{"compound": "CdHgZnS3", "space_group": "P2_1", "system": "point defect In_Hg, 1/6 substitution", "method": "r2SCAN", "energy of substitution [eV]": -0.14}
{"compound": "Ag2IrF6", "space_group": "P-31m", "system": "Pb substituting for Ag, 16.7% Pb", "method": "WC", "DOS within ~0.4 eV of EF [states/eV per atom]": 0.664, "spin polarization ratio near the Fermi energy [%]": -30.69, "total spin moment per cell [μ_B]": 1.997, "largest single-site spin moment (m_max) [μ_B]": 0.437}
{"compound": "Mo3Re2S10", "space_group": "Cm", "system": "point defect v_Re⁰ (site 2 of 2), 30 atoms per supercell", "method": "r2SCAN+SOC", "remark": "doubtful: the average over energy may be far from the value at the Fermi level itself, and can even change the other way", "DOS within ~0.4 eV of EF [states/eV per atom]": 0.289}
{"compound": "NbAuAl", "space_group": "I4mm", "method": "LDA", "DOS within ~0.4 eV of EF [states/eV per atom]": 0.501}